With r2SCAN+rVV10 on rescaled r2SCAN geometries, we obtain for Cl trapped at a vacancy of Al in NiAl (space group Pm-3m) (Cl next to 8 Ni and 5 Al, including the vacancy's formation, Cl taken from Cl2 gas, removed Al referred to the pure element) (remark: not checked against measurements) a solution energy (without zero-point energy) of 3.94 eV and a solution energy (with zero-point energy from r2SCAN) of 3.95 eV.
Calculations on an In atom (bonded to 6 O; 3.68 Å from the defect) at interstitial H (charge -1; as H on metal; nearest metals Zn at 1.7 Å, Ga at 1.9 Å, Ga at 2.5 Å, Ga at 2.8 Å and Zn at 3.1 Å) in amorphous oxide with a metal composition of In:Ga:Zn = 1:2:1 with DFT (r2SCAN) (remark: such values missed their lab check, which had only other elements; a learned potential made the glass; usually not the lowest form at this charge; includes a lasting rearrangement of the glass) yield a quadrupole coupling C_Q of ¹¹⁵In of 179 MHz and a field-gradient asymmetry η of 0.78.
With r2SCAN+rVV10, we obtain for perovskite SrTiO3 with 1 In for Ti and 1 interstitial H in 4 formula units (lowest arrangement found, stress-free, space group P1) (remark: not checked against measurements) an effective coordination number of Ti of 5.5, a largest displacement of Ti from its ideal site of 0.22 Å, a mean bond length of In of 2.148 Å, a shortest bond of In of 2.126 Å, an effective coordination number of In of 6 and a largest displacement of In from its ideal site of 0.06 Å.
With PBE0-D3(BJ)//ωB97X-D3(BJ), we obtain for the gas-phase ion-pair formation e⁻ + NEt3 → CH3CH2N(CH2)CH2CH3⁺ + CH3⁻ + e⁻ (parent molecule: triethylamine) (remark: not checked against measurements) a thermochemical threshold energy at 0 K of 8.66 eV.